First-principles data

compound & symmetry & case & theory & remark & calculated minimum vertical band gap [eV] & lab value \\
\hline
MgPb2Sn2Te5 & #44 & - & HSE & - & 0.886 & - \\
Sn5CdS6 & C2/m & on the lattice of Pb5CdS6 & GW (G₀W₀@r²SCAN) & - & 0.829 & - \\
Rb2PtTe2 & Immm & - & HSE & - & 2.261 & - \\
Mg2ZnI6 & #12 & - & LDA & - & 2.341 & - \\
InAlWO6 & P-31c & +2% biaxial strain in the (0001) plane & GGA-PBEsol & - & 2.673 & - \\
CsRbCdMg2O4 & Cm & - & HSE & - & 3.080 & - \\
Al2AsBi & #160 & on the lattice of Al2AsSb & HSE & - & 0.607 & - \\
LaCu2BiO2Se2 & #99 & +1.5% biaxial strain in the (100) plane & GGA-PBEsol & doubtful: the gap is so narrow that the bands may be crossed or inverted & 0.149 & - \\
ScInAl2N4 & #12 & -1% biaxial strain in the (001) plane & HSE & - & 3.343 & - \\
Cd4SSe2Te & #115 & at 4 GPa & HSE & - & 1.520 & - \\
CaTe & #194 & at 1.5 GPa, started as NiAs type & GW (G₀W₀@HSE06) & - & 3.795 & - \\
In2GaAl3N6 & P31m & - & GW (G₀W₀@PBEsol) & - & 2.656 & - \\
SrPdH4 & #71 & +4.5% shear strain between [001] and [100] & GW (G₀W₀@PBEsol) & - & 3.071 & - \\
Ga8P7As & #156 & - & HSEsol & - & 1.763 & - \\
KBa2SbO5 & Immm & - & r²SCAN+rVV10 & - & 3.310 & - \\
CaZn3Te4 & #115 & - & HSE & - & 2.183 & - \\
Cd3Zn5S5Se3 & #156 & - & LDA & - & 1.003 & - \\
B3AlP3As & Amm2 & - & r²SCAN+SOC & - & 0.454 & - \\
Ge2C & I-4m2 & - & HISS & doubtful & 0.821 & - \\
LiNaMoSe4 & #82 & - & HSE & - & 2.008 & - \\
CaMg2Sb2 & #164 & - & HSE06@PBE & - & 1.991 & - \\
MgZn2Se3 & #119 & -3% biaxial strain in the (001) plane, other dimensions held & GGA-PBEsol & - & 1.774 & - \\
Y2Ag2Se3S & Cm & at 8 GPa & GGA-PBEsol & - & 1.394 & - \\
NaLaTe2 & #164 & - & GW (G₀W₀@r²SCAN) & - & 2.893 & - \\
LiMgH3 & #161 & - & HSE & - & 5.451 & - \\
NaYO2 & P63/mmc & - & HSE & - & 5.683 & - \\
GaBr2I & #2 & at 2 GPa & DD-r²SCANH & - & 4.755 & - \\
Al5P4Sb & #44 & - & HSE & - & 1.209 & - \\
rock-salt ZnO & Fm-3m & -1.5% uniaxial strain along [111], other dimensions held & PBEsol+D4 & - & 2.473 & unstrained ZnO (P63mc): band gap = 3.34 eV \\
Ca4LaB3O10 & Cm & at 7.5 GPa & r²SCAN+D3(BJ)-ATM+SOC & - & 5.279 & - \\
Mg2AgInSe4 & #8 & - & Hartree-Fock & - & 7.157 & - \\
BaSrCa2As2O & I4mm & - & r²SCAN & - & 1.130 & - \\